DFT results

1. PdTe₂, isolated sheet, isotropic in-plane strain of +2%: r²SCAN lowest optical phonon at the zone centre (negative if imaginary) 66.59 cm⁻¹
2. Zn₂Cd₂MgS₅ (space group R3m): WC electron effective mass 0.17 m_e
3. BaSrZr2O6 (space group P4/mmm): PET-OMat-S+D3(BJ) (machine-learned potential) volume 14.6 Å³/atom
4. NiCoNa₂O₄ (space group P3̄m1), under biaxial strain of +0.8% in the (0001) plane: CHGNet 0.3.0 (machine-learned potential) energy relative to the unstrained cell 0.744 meV/atom, mean in-plane stress, positive in tension 1.494 GPa
5. B₂NP (space group Cm): PBE+D3 formation energy -0.52 eV/atom
6. Al₂CuTa (space group I4/mmm): GGA-PBE density of states within about 0.2 eV of the Fermi level 1.089 states/eV per atom, mean Fermi velocity 2.737 10⁵ m/s
7. Zn₃MgS₄ (space group Pm), [010] axis strained uniaxially by -1.2%: GGA-PBEsol volume 19.9 Å³/atom
8. ZnBeSeTe (space group P3m1), under biaxial strain of -1.5% in the (0001) plane: PET-OMat-S (machine-learned potential) energy relative to the unstrained cell 4.250 meV/atom, mean in-plane stress, positive in tension -2.008 GPa